First-principles data

DFT (r2SCAN) gives monoclinic Y<sub>2</sub>BiInTa<sub>2</sub>O<sub>12</sub> [P2/c, monoclinic] a high-frequency dielectric constant ε<sub>∞</sub> (r2SCAN) of 4.72.
DFT (r2SCAN) gives Li2Mg5S6 [P42/nmc] a high-frequency dielectric constant ε<sub>∞</sub> (r2SCAN) of 3.75.
DFT (r2SCAN) predicts that tetragonal Li<sub>4</sub>TeO<sub>5</sub> [I4/m, tetragonal] has a high-frequency dielectric constant ε<sub>∞</sub> (r2SCAN) of 3.31.
DFT (r2SCAN) gives rhombohedral KTaO<sub>3</sub> [R-3, rhombohedral] a high-frequency dielectric constant ε<sub>∞</sub> (r2SCAN) of 3.35. In the lab, KTaO3 (Pm-3m) shows an electronic permittivity of 4.592.
DFT (r2SCAN) gives SrLa5Ga5HfO18 [P3] a high-frequency dielectric constant ε<sub>∞</sub> (r2SCAN) of 4.54.